DFT results

| formula | case | theory | result |
|---|---|---|---|
| gaseous Cu(EtCp)2 | - | PBE0-D3(BJ) | shortest Cu-C distance (centre to ligand) 2.029 Å; longest Cu-C distance (centre to ligand) 3.051 Å; intrinsic atomic orbital charge on the central Cu 1.05 e; Bader charge on the central Cu 0.67 e |
| gaseous Cu(vtms)⁺ | singlet, rearranged, cation of: (vinyltrimethylsilane)copper | ωB97X-D3(BJ) | shortest Cu-C distance 2.086 Å |
| gaseous Cu(allyl)⁺ | doublet, cation of: (allyl)copper | ωB97X-D3(BJ) | shortest Cu-C distance (center to ligand) 2.080 Å; longest Cu-C distance (center to ligand) 2.282 Å |
| gaseous CuCp(NMe3) | name: (cyclopentadienyl)(trimethylamine)copper | ωB97X-D3(BJ) | shortest Cu-C distance (center to ligand) 2.216 Å; longest Cu-C distance (center to ligand) 2.239 Å; Cu-N distance 1.989 Å; Cp-Cu-N angle 178 degrees |